DFT results

## LaAcO2Te (Cmmm)
DD-r²SCANH with spin-orbit coupling results
excess of the least direct gap over the band gap by DD-r2SCANH: 0.09 eV

## MgBeIn2Te5 (P1)
DD-r²SCANH with spin-orbit coupling results
excess of the least direct gap over the band gap by DD-r2SCANH: 0.00 eV